Task: estimate the DFT-HSE06 result for the (100) surface of monoclinic NbW$_2$Mo$_8$ (C2/m, No. 12) (film thickness 5.6 Å).
Answer: computed band gap 0.00 eV

Q: What does PET-OMat-S (machine-learned potential) give for Sc5RhIn4 (P4/mmm)?
A: The elastic constant C44 is 57.03 GPa, the Poisson's ratio (Hill average) is 0.290, the longitudinal speed of sound in a polycrystal is 4.457 km/s, the transverse speed of sound in a polycrystal is 2.425 km/s and the elastic Debye temperature is 289.8 K.

Q: What does DFT-PBEsol give for monoclinic CsRb$_3$Cu$_2$As$_2$ (Pm, No. 6)?
A: The shear modulus (Hill average) is 7.59 GPa, the Young's modulus (Hill average) is 20.15 GPa and the Poisson's ratio (Hill average) is 0.328.

Task: estimate the SOGGA result for Au substituting for Mg (site 5 of 7) in Mg14ZrAl (Amm2) (1 in 28).
Answer: substitution energy -1.07 eV

Q: What does mBEEF give for trigonal MgSc$_2$SnO$_6$ (P-3m1, No. 164)?
A: The hole mass (harmonic mean over directions) is 2.071 m_e.

Task: estimate the r2SCAN+D3(BJ) result for a two-dimensional crystal of trigonal arsenic(III) selenide (P-3m1, No. 164) (layer number N = 1).
Answer: hole mass (harmonic mean over directions) 0.490 m_e

Q: What does DFT-r2SCAN give for substitutional S on the O site (S$_{\mathrm{O}}$) (next to 4 Y) in rhombohedral Y$_6$MoO$_{12}$ (R-3, No. 148) (sublattice concentration 1/36)?
A: The substitution energy is 4.66 eV.

Q: What does DFT-r2SCAN give for orthorhombic ZnIn$_2$GeN$_4$ (Fmm2, No. 42)?
A: The onset of strong absorption (10 per μm) is 2.611 eV, the reflectance at 589 nm is 19.09 %, the refractive index at 589 nm is 2.515, the extinction coefficient at 589 nm is 0.277, the refractive index at 193 nm is 2.269 and the extinction coefficient at 193 nm is 1.196.

Task: estimate the DFT-PBEsol result for substitutional Mn on the Ge site (Mn$_{\mathrm{Ge}}$) in tetragonal zirconium orthogermanate (I4$_1$/a, No. 88) (sublattice concentration 1/4).
Answer: net spin moment of the cell 3 μB and largest spin moment on one atom 2.398 μB

Q: What does DFT-r2SCAN give for substitutional Mo on the vanadium site (Mo$_{\mathrm{V}}$) in TiAl3-type VPd$_3$ (sublattice concentration 1/8)?
A: The lattice constant a is 3.853 Å, the lattice constant c is 7.827 Å, the mean distance from the doped site to its 12 nearest neighbours is 2.736 Å and the change in volume per atom is 0.622 %.

Q: What does DFT (LDA) give for Si7C3Ge4 (P1)?
A: The density of states within about 0.4 eV of the Fermi level is 0.093 states/eV per atom.

Task: estimate the DFT-PBEsol result for substitutional Bi on the Mg site (Bi$_{\mathrm{Mg}}$) in tetragonal Cs$_3$MgH$_5$ (I4/mcm, No. 140) (sublattice concentration 1/4).
Answer: net spin moment of the cell 1.001 μB and largest spin moment on one atom 0.217 μB

Q: What does DFT-r2SCAN give for the (111) surface of L12 Mn3Sb (Pm-3m) (6.5 Å film)?
A: The work function is 4.05 eV.

Task: estimate the r2SCAN+SOC result for a neutral H interstitial in Ba3Ga2 (P4/mbm) (40-atom cell).
Answer: density of states within about 0.4 eV of the Fermi level 1.068 states/eV per atom

Q: What does AM05 give for substitutional Si on the Ge site (Si$_{\mathrm{Ge}}$) in tetragonal YGeS (I4/mmm, No. 139) (sublattice concentration 1/10) (remark: doubtful: it includes the strain energy of another functional's geometry)?
A: The substitution energy is 0.15 eV.

Q: What does r2SCAN+SOC give for a neutral Rh antisite on the Ru site (Rh$_{\mathrm{Ru}}$) (next to 5 Rh and 7 Ru) in hexagonal Ru$_4$Rh$_3$ (P6$_3$/m, No. 176) (ruthenium-rich, 28 atoms/cell) (remark: doubtful: it includes the strain energy of another functional's geometry)?
A: The defect formation energy is 0.09 eV.